At the TASK level, interstitial O near the interface of amorphous Hf0.5Zr0.5O2 on amorphous SiO2 (4.0 Å into the amorphous Hf0.5Zr0.5O2 from interface 1, bonded to 3 Hf + 1 O at charge +2, bonded to 1 Hf + 1 Si at charge -2) (remark: one site in one model; a metastable level in HSE06; the glass itself may hold the carrier; includes a wider rearrangement of the stack; the defect moves or rebonds away from this site; not converged with the cell's size; its depth differs with its charge; the same calculation in HSE06 missed its lab check) shows a trap energy E_T − E_V for the 0/-1 transition, with respect to the a-Hf0.5Zr0.5O2 valence band of 0.73 eV.